rhombohedral ordered Sn0.2Ge0.8Se0.4Te0.6 (R3m, rhombohedral)
functional: PET-MAD-S 1.6 (machine-learned potential)
remark: doubtful: it relaxed to a cell whose proportions differ from the given one's by over 8%
shear modulus (VRH average): 21.62 GPa
E_VRH: 51.98 GPa
C11: 76.91 GPa
C12: 18.02 GPa
C13: 20.11 GPa
C33: 26.45 GPa

beta-gallium(II) sulfide, at 2 GPa
functional: r²SCAN+D3(BJ)
calculated energy gap: 1.68 eV
experimental value: GaS (P63/mmc) at ambient pressure: band gap = 2.5 eV